Q: What does rev-vdW-DF2 give for the SiBr4/TiSi2(021) adsorption system (C49 phase, Si outermost layer, axes ordered a < c < b) (remark: this method missed its lab check on binding energies)?
A: The harmonic ΔG_ads at 200 °C, 10 Pa is 0.83 eV, the harmonic ΔG_ads at 300 °C, 10 Pa is 1.08 eV and the harmonic ΔG_ads at 400 °C, 10 Pa is 1.33 eV.

Q: What does r2SCAN+rVV10//rev-vdW-DF2 give for F adlayer on PtSi(011) with Si termination, indexed with b < a < c (lateral cell area: 1.58 nm²) (remark: not checked against measurements; the surface itself rearranges; at best metastable in rev-vdW-DF2; may be far too high, as forms that rebuild the surface were set aside)?
A: The mean formation energy per adsorbate at 11.4 per nm², against F2(g) is -3.91 eV.

Task: estimate the r2SCAN+rVV10 result for polar o-Hf0.5Zr0.5O2 with 12.5% of the cations replaced by Yb and 3.12% of the O sites left vacant as compensation (unstressed, disorder represented by a single Hf14Zr14Yb4O62 quasirandom cell).
Answer: volume per cation site 34.01 Å^3 and average polar distortion amplitude per anion, measured from the fluorite positions 0.235 Å

Q: What does r2SCAN give for shear displacement of 1/3[1-100] across the (0001) slip plane in hexagonal InN (P63mc, hexagonal) (glide set, free-hole concentration of 2×10²⁰ cm⁻³) (remark: not checked against measurements)?
A: The unstable stacking-fault energy, relaxed only along the normal is 1430 mJ/m², the fractional slip displacement at the energy maximum, relaxed only along the plane normal is 0.5, the ideal shear strength (atoms relaxed only normal to the slip plane) is 22.28 GPa and the generalised stacking fault energy at complete slip, with relaxation restricted to the normal direction is 82.9 mJ/m².

Task: estimate the DD-RSH-CAM result for As on O's site in cubic Y2O3 (Ia-3) (remark: the host's gap may be too wide; this method missed its lab check).
Answer: (3+/+) transition level above the valence band 3.20 eV, (3+/+) transition level below the conduction band 3.88 eV, (+/-) transition level above the valence band 4.52 eV and (+/-) transition level below the conduction band 2.56 eV

Task: estimate the PBE0-D3(BJ)//ωB97X-D3(BJ) result for gaseous Ge(CH2SiMe3)Cl3 (name: trichloro(trimethylsilylmethyl)germane) (remark: not checked against measurements).
Answer: ionization energy without geometry relaxation 10.10 eV, adiabatic ionisation energy 9.41 eV, adiabatic electron affinity EA_ad 1.31 eV and vertical electron detachment energy of the anion 3.15 eV

Q: What does HSE06 on r2SCAN geometries give for an O atom (of a hydroxyl; neighbours Ga at 1.83 Å (which has 4 O), In at 2.16 Å (6 O); H at 0.979 Å; 0.98 Å from the defect) at interstitial H (charge -1; as a hydroxyl; nearest metals Ga at 2.3 Å, In at 2.6 Å, Ga at 2.7 Å, In at 3.0 Å and Ga at 3.5 Å) in amorphous In-Ga oxide (In:Ga = 2:1) (remark: such values missed their lab check; a learned potential made the glass; it may ionize in a larger cell; metals trap two of the electrons, and in HSE06 such forms are almost never as stable as charge +1; includes a lasting rearrangement of the glass; the sign means little, as η is near 1)?
A: The ¹⁷O quadrupolar coupling constant C_Q is 6.03 MHz and the quadrupole asymmetry parameter η is 0.93.

Task: estimate the r2SCAN result for a Na-for-Zr substitution in orthorhombic ZrO2 (Pca21, orthorhombic).
Answer: sodium Bader net charge at a total defect charge of 0 0.87 e, sodium Bader net charge at a total defect charge of -1 0.87 e and sodium Bader net charge at a total defect charge of -3 0.87 e

Q: What does PBEsol on rescaled r2SCAN geometries (VASP) give for B interstitial at the (111) ISF in cubic Ag (Fm-3m, cubic) (with respect to its lowest-energy site in the bulk) (remark: not checked against measurements)?
A: The E_site at d = 0.0 Å from the fault center (next to 6 Ag) is -0.158 eV.

Q: What does r2SCAN on r2SCAN+rVV10 geometries give for a surface Co atom (bonded to 9 Co, and to O of the adsorbate; 0.1 Å above the adsorbate-free surface's top heavy atom; one of 2 alike) beside intact adsorbed acetylacetone (enol) on clean (0001) surface of cobalt (θ = 1.19 nm⁻²)?
A: The Bader effective charge of cobalt in the ground state is 0.16 e, the atoms-in-molecules (AIM) charge on Co with the core vacancy present and its charge counted is 0.03 e, the ground-state spin moment on the cobalt atom is 1.90 μB and the local spin moment of Co in the presence of the core hole is 0.54 μB.

Q: What does rev-vdW-DF2 with HSE06 band edges give for an interstitial Zn atom in InSb-I (Δμi = 0 for all elements, relative to the elemental phases) (remark: an unsure finite-size correction; a lower state may be missing; not checked against measurements)?
A: The formation energy ΔEf with the Fermi level at the center of the bandgap is 1.14 eV and the equilibrium charge state for a mid-gap Fermi level is 2 e.

Task: estimate the r2SCAN on r2SCAN+rVV10 geometries result for a surface Ir atom (bonded to 9 Ir, and to Cl of the adsorbate; 0.1 Å above the adsorbate-free surface's top heavy atom; one of 2 alike) beside intact adsorbed MoOCl4 on clean (111) surface of iridium (θ = 0.98 nm⁻²) (remark: partly dissociated, with a bond stretched by over 18%; at best metastable, as a reacted form is lower).
Answer: Bader effective charge of iridium in the ground state 0.10 e and atoms-in-molecules (AIM) charge on Ir with the core vacancy present and its charge counted -0.07 e

Q: What does PBEsol on HSE06 geometries give for a Sb-for-Ga substitution in hexagonal GaN (charge +1, spin 1/2, about C3v symmetry, nucleus: Ga with 4 N at 1.94 to 1.98 Å, 7.34 Å from the atom with the most spin)?
A: The nuclear quadrupole coupling constant (NQCC) of gallium-69 is 8.53 MHz and the Voronoi spin population of the atom is 0.001 electrons.

Q: What does r2SCAN give for tetragonal LaIrGe3 (I4mm, tetragonal) (r²SCAN geometry)?
A: The ⟨vF⟩ is 6.47 ×10⁵ m/s.

Task: estimate the r2SCAN+rVV10 result for a single Pt adatom on 4H-SiC(0001), with one H on each top Si atom (reacted surface configurations included) (remark: this method missed its lab check; it reacts with the surface, and a lower structure may well be missing).
Answer: adatom adsorption energy vs. free atom, sign chosen so that positive means bound 4.27 eV

Q: What does PBEsol + Boltzmann transport with a constant mean free path give for tetragonal Sc3Rh5B2 (P4/mbm, tetragonal) (r²SCAN geometry) (remark: the same calculation in r2SCAN missed its lab check; so anisotropic that a polycrystal's value can lie far from the mean)?
A: The ordinary low-field Hall coefficient RH for B ∥ a at 295 K (negative for electrons) is 5.91 ×10⁻¹⁰ m³/C, the ordinary Hall coefficient R0 in the low-field limit (T = 295 K, H ∥ c, negative for electrons) is 17.3 ×10⁻¹⁰ m³/C and the orientation-averaged normal Hall coefficient at 295 K (low field, negative for n-type conduction) is 9.70 ×10⁻¹⁰ m³/C.

Task: estimate the PBEsol ΔSCF on r2SCAN+rVV10 geometries result for an N atom (bonded to H and 2 Si, and to Si of the surface) of intact adsorbed SiMe3(NHSiMe3) on clean Si(100)-p(2×2) surface with asymmetric dimers (θ = 0.85 nm⁻²) (remark: not checked against measurements; at best metastable, as a reacted form is lower).
Answer: core-level N 1s binding-energy shift (relative to N bonded to H and 2 Si in gaseous SiMe3(NHSiMe3)) 1.28 eV

Q: What does ωB97X-D3(BJ) give for the gas-phase reaction Ru(chd)(CO)2 + Si(NH2)4 → RuH(NHSi(NH2)3)(chd)(CO)2 (second reactant: a molecular model of an amino group; surface modeled: silicon nitride; chd: 1,3-cyclohexadiene)?
A: The activation entropy at 298 K and 1 bar relative to the separated reactants on the singlet surface is -179.3 J/(mol K) and the ZPE(TS) − ΣZPE(isolated reactants) for the singlet path is -8.1 kJ/mol.

Q: What does r2SCAN + transition-state theory with r2SCAN vibrations give for the Cu adatom on fcc Cu(100) (ideal cut) (remark: this method missed its lab check)?
A: The log10[D_defect (cm²/s)] at T = 300 °C is -7.6, the log₁₀(δD_s / cm³ s⁻¹) at 100 °C is -27.1, the log₁₀(δD_s / cm³ s⁻¹) at 300 °C is -21.0 and the log₁₀(δD_s / cm³ s⁻¹) at 400 °C is -19.4.

Q: What does r2SCAN+rVV10//rev-vdW-DF2 give for SiI3CH2CHCH2(ads) → CH2CHCH2(ads) + SiI3(ads) on mixed-terminated (Co/Si) CoSi(100) (remark: not checked against measurements; the slab's lower magnetic state isn't used)?
A: The reaction energy at infinite separation of the adsorbed species is -1.24 eV.

Q: What does rev-vdW-DF2 give for W_N in free-standing monolayer h-BN (remark: the conduction band edge is a weakly bound state; such values missed their lab check)?
A: The (+/0) donor level below the conduction band is 4.19 eV and the (0/-) acceptor level below the conduction band is 1.35 eV.

Q: What does PBE0-D3(BJ) give for the gas-phase reaction AlEt3(NHMe2) → AlEt3 + HNMe2?
A: The initial-state Al-N bond length for the ligand that is lost is 2.070 Å, the Σ(Wiberg-Mayer bond orders) to the leaving ligand is 0.40, the relaxed force constant of the breaking bond is 104 N/m, the atoms-in-molecules (AIM) charge on the leaving ligand in the reactant is 0.02 e and the vertical electronic dissociation energy (unrelaxed fragments) is 156 kJ/mol.

Q: What does r2SCAN give for SiGe (F-43m) with 6.25% of the Ge atoms replaced by Ga (1.5×10²¹ cm⁻³) (chemically ordered alloy, periodic neutral impurities, r2SCAN lattice of the undoped host) (remark: the same calculation in HSE06 missed its lab check)?
A: The SOC-induced change in optical effective mass (undoped host, rigid bands, same hole concentration) is 5 %.

Q: What does harmonic transition-state theory on RPBE//rev-vdW-DF2 give for the surface reaction MoBr4(ads) + SiCl3(ads) → MoBr3(ads) + SiBrCl3(ads) on Si-terminated Mo3Si(110) (remark: an adsorbed state has a lower form, perhaps behind a barrier; a lower minimum than the products' lies just after the saddle)?
A: The log10 of the reverse rate constant in s⁻¹ at 300 °C, per site at unit coverages is 8.2.

Task: estimate the LAK + Landauer transport result for the Σ57 (445)[1-10] symmetric tilt grain boundary in fcc Al (remark: the same calculation in r2SCAN missed its lab check).
Answer: specific resistance 0.297 fΩ m², mean probability of electron backscattering at the interface 28.9 % and conductance per area from the Landauer formula 0.9736 ×10¹⁵ S/m²

Task: estimate the ωB97M-V//ωB97X-D3(BJ) result for the gas-phase dissociation ReO2Me⁺ → Re(O)Me⁺ + O (remark: not checked against measurements; a ground state's spin is unsure).
Answer: D(0 K) 6.05 eV

Q: What does ωB97X-D3(BJ) give for the product complex of the gas-phase silylation Al(CH3CH(CH3)O)(CH3)2 + Si2H6 → Al(CH3CH(CH3)O)(SiH3)(CH3) + SiH3CH3 (calculated as a singlet)?
A: The distance between the Al and C atoms whose bond is broken in the reaction is 3.66 Å, the Al-C MBO (bond broken on reaction) is 0.00, the Si···Si separation for the bond broken by the reaction is 4.49 Å, the MBO(Si–Si), bond broken by the reaction is 0.00, the aluminum–silicon distance for the bond that the reaction forms is 2.44 Å and the Al-Si MBO (bond formed on reaction) is 0.94.

Q: What does r2SCAN+rVV10 with HSE06 band edges + a hydrogenic model with r2SCAN's band mass give for an interstitial Cu atom in triclinic ordered GeSe0.75S0.25 (P-1, triclinic) (ordered alloy) (remark: a lower state may be missing; less sure for a partly filled d or f shell)?
A: The (+/0) donor level above the valence band is 1.44 eV and the (+/0) donor level below the conduction band is 0.01 eV.

Q: What does r2SCAN molecular dynamics give for the O primary knock-on atom (PKA) in cubic MgO (Fm-3m, cubic) (6-fold coordinated by Mg, 184 atoms in the cell, 0 K, knock-on direction ≈3° from [111] and 53° from an outward bond vector, Mg atom 3.6 Å ahead and 0.2 Å off that line, one run with recoil energy 67.5 eV)?
A: The primary knock-on atom (PKA) kinetic energy Ek at a simulation time of 28.15 fs is 1.65 eV, the primary knock-on atom (PKA) kinetic energy Ek at a simulation time of 41.48 fs is 0.94 eV, the primary knock-on atom (PKA) kinetic energy Ek at a simulation time of 63.78 fs is 0.05 eV, the primary knock-on atom (PKA) kinetic energy Ek at a simulation time of 93.21 fs is 0.64 eV, the primary knock-on atom (PKA) kinetic energy Ek at a simulation time of 138.66 fs is 0.00 eV and the primary knock-on atom (PKA) kinetic energy Ek at a simulation time of 208.02 fs is 0.15 eV.

Q: What does PBEsol (partly with r2SCAN force constants) + T-matrix and Boltzmann transport give for an interstitial H atom in zinc-blende InP (F-43m, cubic) (1E20 defects/cc, defect charge +1, free-carrier scattering off) (remark: the same calculation in r2SCAN missed its lab check on dopants that give free carriers; the defect's scattering is probably a little low; rough, as an atom is too loosely held to be harmonic)?
A: The ⟨τph-def⁻¹⟩ at 0.5 THz (IFC perturbation only) is 0.54 ns⁻¹, the ⟨τph-def⁻¹⟩ at 1 THz (IFC perturbation only) is 64 ns⁻¹, the ⟨τph-def⁻¹⟩ at 1.5 THz (IFC perturbation only) is 50 ns⁻¹, the ⟨τph-def⁻¹⟩ at 2 THz (IFC perturbation only) is 39 ns⁻¹ and the ⟨τph-def⁻¹⟩ at 3 THz (IFC perturbation only) is 9.2 ns⁻¹.

Q: What does r2SCAN+rVV10 give for monoclinic (P21/c) ZrO2 with Er on 6.25% of the cation sites and compensating vacancies on 1.56% of the O sites (stress-free, one quasi-random Zr30Er2O63 cell)?
A: The mass density ρ is 5.966 g/cm3 and the effective phonon frequency of the polar modes is 346 cm-1.

Q: What does rev-vdW-DF2 give for dissociation of adsorbed SiBr2Cl2 into SiBr2Cl* and Cl* on Si-terminated Mo5Si3(110) (remark: not checked against measurements)?
A: The reaction energy at infinite separation of the adsorbed species is -1.69 eV.